When the (11-20) surface of Mg4Ag3Ge (space group R-3m) (7.0 Å film) is calculated with DFT-r2SCAN, the workfunction is 3.92 eV.
When the (11-20) surface of PtSrBaGe (space group R3m, no. 160) (t_film = 11.0 Å) is calculated with r2SCAN+SOC, the workfunction is 2.73 eV.
We ran BEEF-vdW on the (110) surface of Zn4TaZr5 (space group P4/mmm, no. 123) (t_film = 7.1 Å) and found that its workfunction is 4.19 eV.
When the (100) surface of HfLa4As5 (space group I4, no. 79) (t_film = 18.8 Å) is calculated with TASK, the workfunction is 2.55 eV.